Within r2SCAN+rVV10, the Ag3SnGe3SiP6 (10-3) surface (Cm, no. 8) (remark: may be polar) is found to have a specific surface energy of 1.1 J/m².
Rb4Bi4O11F (I4/mmm, no. 139) was studied in r2SCAN+rVV10, where its transport spin polarization (negative if minority spins dominate) equals 0.00 %, its √⟨v_F²⟩ equals 10.20 10⁵ m/s, its minimum directional plasma frequency equals 2.79 eV, its ρλ equals 56.7 10⁻¹⁶ Ω m², its best-axis resistivity scaling figure of merit ρ0 × λ equals 54.0 10⁻¹⁶ Ω m² and its ρλ along the worst axis equals 63.0 10⁻¹⁶ Ω m².
Within r2SCAN, for the best-conducting or the mean polarisation, Bi3MgZn2O8 (P-1) is found to have a threshold energy for interband transitions to give ε″ = 1 (most conductive or averaged polarisation) of 1.38 eV and a lowest plasmon energy for the most conductive or the average polarisation of 0.64 eV.
Within r²SCAN, the MgCd2S3 (100) surface (Cmc21, no. 36) is found to have a valence band maximum below the vacuum level of 6.6 eV.